Calculations on the (11-20) surface of Sr3Pt2 in R-3 with r2SCAN+rVV10 yield a specific surface energy of 0.75 J m-2. With r2SCAN meta-GGA, we obtain for VCo2B4 in Immm (elements: metals) a lowest antisite pair formation energy of 2.87 eV. With r2SCAN meta-GGA, we obtain for Zr6FeTe2(10-10) surface in P-62m a F adsorption energy (r2SCAN) of -2.983 eV. Calculations on the (0001) surface of AgBi2Te4 in R-3m with r2SCAN+rVV10 yield a specific surface energy of 0.19 J m-2. With HSE06 hybrid DFT, we obtain for KLiZnO2 in C2/m a calculated energy band gap of 3.96 eV. Calculations on Nb2Zn17 in R-3m with r2SCAN meta-GGA yield a net magnetic moment μ of 0.00 Bohr magnetons per atom. With r2SCAN+U, we obtain for Gd2MoO6 in I4_1/acd a shear modulus μ of 48 GPa and an E of 128 GPa. With G0W0 with spin-orbit coupling, we obtain for Ca8Nb7O19(AsO7)(O2)3 in P1 a calculated energy band gap of 5.26 eV. Calculations on CdZnTeSe in R3m with the study of doping limits (r2SCAN+rVV10, against HSE06's band edges) yield an n-type doping limit below the conduction band minimum of -0.35 eV and an E_pin(p-type) − E_VBM of -0.41 eV. Calculations on Ta11PtSi24(11-1) surface in C2 with r2SCAN meta-GGA yield a specific surface energy of 1.81 J m-2. With r2SCAN meta-GGA, we obtain for Sr3InP3(101) surface in Pnma a specific surface energy of 0.65 J m-2. Calculations on Ti3N2H in P-3m1 with r2SCAN meta-GGA (remark: the magnetic order is undecided) yield a maximum local moment m_max of 0.12 μ_B, a magnetization of 0.08 T, a modulus of the electron spin polarization P(EF) of 2 % and a lowest energy among non-FM spin configurations, referenced to FM of 0.0 meV per magnetic atom. Calculations on Y4Ti3GeO14 in R-3m with r2SCAN meta-GGA yield a density of 5.20 g/cm^3, an energy above the convex hull of competing phases of 6 meV atom⁻¹ and an atomisation energy per atom of 6.82 eV/atom. With HSE06 hybrid DFT, we obtain for ZnGa2SnAs4 in I-42m a calculated Eg (direct) of 1.03 eV and a calculated band gap with SOC of 0.92 eV. Calculations on BaCuGa2 in Cmcm with r2SCAN+rVV10 yield a formation energy per atom of -0.42 eV/atom. Calculations on Sc3PtGe3 in C2/m with r2SCAN meta-GGA yield a volume of 18.5 Å³ per atom.